Simulation summary

With harmonic transition-state theory on RPBE//rev-vdW-DF2, we obtain for SiH₄* scission to SiH₃* + H* on Si-terminated PtSi (011) (axis convention b < a < c) precovered by 15.8 Si nm⁻² (supercell area of 1.58 nm²) (remark: the search may have missed a lower arrangement of the layer) a log₁₀ of the surface reaction probability per collision from the gas phase at 300 °C of -8.8.
Calculations on the reaction Ni(CO)4* → Ni(CO)3* + CO* on Ni-terminated δ-Ni2Si(100) (axes b < a < c) precovered with 7.6 H per nm² (supercell area of 1.05 nm²) with harmonic transition-state theory on r2SCAN+rVV10//rev-vdW-DF2 (remark: the same calculation in rev-vdW-DF2 missed its lab check on clean surfaces' barriers; the barrier may be too high, as the path starts above the reactants' lowest state; the layer rearranges into a higher form than its reference, and a lower one may exist; may be too fast, as any rise to the separated fragments isn't counted) yield a base-10 logarithm of the reaction probability per incident gas molecule at 300 °C, if not blocked by the layer of 0.0.
With harmonic transition-state theory on r2SCAN+rVV10//rev-vdW-DF2, we obtain for the reaction (CH3)2NNH2* → N(CH3)2* + NH2* on Ru(0001) precovered with 2.9 CH2CHCH2 per nm² (1.02 nm² cell) (remark: the same calculation in rev-vdW-DF2 missed its lab check on clean surfaces' barriers; any barrier to entering the layer is left out; may be too fast, as any rise to the separated fragments isn't counted) a base-10 logarithm of the reaction probability per incident gas molecule at 300 °C, if not blocked by the layer of 0.0.
With harmonic transition-state theory on rev-vdW-DF2, we obtain for the reaction Si3H8* → SiH3SiH2* + SiH3* on Ru/Si-terminated CsCl-type RuSi(110) precovered with 3.1 PF3 per nm² (0.97 nm² cell) (remark: this method missed its lab check on clean surfaces' barriers; the saddle has no imaginary mode on a rigid slab; the barrier may be too low, as DFT didn't follow the whole path) a base-10 logarithm of the reaction probability per incident gas molecule at 300 °C, if not blocked by the layer of 0.0.
Calculations on the reaction Ir(MeCp)(chd)* → Ir(cyclo[C(CH2)CHCHCHCH])(chd)* + H* on Ir(211) precovered with 7.7 CO per nm² (1.82 nm² cell, chd: 1,3-cyclohexadiene) with harmonic transition-state theory on r2SCAN+rVV10//rev-vdW-DF2 (remark: the same calculation in rev-vdW-DF2 missed its lab check on clean surfaces' barriers; any barrier to entering the layer is left out; may be too fast, as any rise to the separated fragments isn't counted) yield a base-10 logarithm of the reaction probability per incident gas molecule at 300 °C, if not blocked by the layer of 0.0.
With harmonic transition-state theory on optB88-vdW//rev-vdW-DF2, we obtain for the reaction Sc(MeCp)3* → Sc(cyclo[C(CH2)CHCHCHCH])(MeCp)2* + H* on Sc/Si-terminated ScSi(010) (axes c < a < b) (remark: the same calculation in rev-vdW-DF2 missed its lab check on barriers) a log₁₀ of the surface reaction probability per collision from the gas phase at 300 °C of 0.0.
Calculations on the reaction Ni(EtCp)2* → Ni(EtCp)* + (EtCp)* on Al/Ni-terminated NiAl(110) precovered with 21.9 Ni per nm² (supercell area of 1.64 nm²) with harmonic transition-state theory on RPBE//rev-vdW-DF2 (remark: may include the slab's own magnetism; the program warned about an electronic state; the path may rise further; only an estimate, as no saddle converged; may be too fast, as any rise to the separated fragments isn't counted) yield a log₁₀ of the surface reaction probability per collision from the gas phase at 300 °C of -14.2.
Calculations on the step 1,3-cyclohexadiene* → cyclo[CH₂CHCHCHCHCH]* + H* on Mo(110) bearing a precoverage of 3.6 PF₃ per nm² (1.12 nm² cell, chd: 1,3-cyclohexadiene) with harmonic transition-state theory on RPBE//rev-vdW-DF2 (remark: any barrier to entering the layer is left out; may be too fast, as any rise to the separated fragments isn't counted) yield a base-10 logarithm of the reaction probability per incident gas molecule at 300 °C, if not blocked by the layer of -2.9.
Calculations on Ru(CO)₅* → Ru(CO)₄* + CO* on Al-terminated RuAl(100) with 6.2 CH₃ nm⁻² preadsorbed (supercell area of 1.61 nm²) with harmonic transition-state theory on RPBE//rev-vdW-DF2 (remark: may be too fast, as any rise to the separated fragments isn't counted) yield a base-10 logarithm of the reaction probability per incident gas molecule at 300 °C, if not blocked by the layer of -35.2.
Calculations on cleavage of WO₂Cl₂* into WO₂Cl* + Cl* on a tetragonal WSi₂(112) slab terminated by Si and pre-covered by 4.0 N(CH₃)₂ per nm² (supercell area of 1.24 nm²) with harmonic transition-state theory on RPBE//rev-vdW-DF2 (remark: the saddle has no imaginary mode on a rigid slab; the surface itself rearranges; the layer rearranges into a higher form than its reference, and a lower one may exist; any barrier to entering the layer is left out; may be too fast, as any rise to the separated fragments isn't counted) yield a base-10 logarithm of the reaction probability per incident gas molecule at 300 °C, if not blocked by the layer of -24.1.
With harmonic transition-state theory on rev-vdW-DF2, we obtain for the reaction Ti(CH3)Cl3* → TiCl3* + CH3* on Al-terminated γ-TiAl(110) precovered with 8.8 Cl per nm² (supercell area of 1.37 nm²) (remark: this method missed its lab check on clean surfaces' barriers; the layer has a lower arrangement that the search missed; the surface itself rearranges; counts from the reactant's rearranged layer; the top may be too high, as its layer is in a higher form than the reactant's; the search may have missed a lower arrangement of the layer; may include a further rebuilding of the surface; the layer is metastable; no saddle, and the path may rise further; may be too fast, as any rise to the separated fragments isn't counted) a base-10 logarithm of the reaction probability per incident gas molecule at 300 °C, if not blocked by the layer of -19.1.
Calculations on the reaction AlI3* → AlI2* + I* on Al/Ir-terminated IrAl(110) precovered with 4.9 I per nm² (1.02 nm² cell) with harmonic transition-state theory on r2SCAN+rVV10//rev-vdW-DF2 (remark: the same calculation in rev-vdW-DF2 missed its lab check on clean surfaces' barriers; any barrier to entering the layer is left out; may be too fast, as any rise to the separated fragments isn't counted) yield a base-10 logarithm of the reaction probability per incident gas molecule at 300 °C, if not blocked by the layer of -2.1.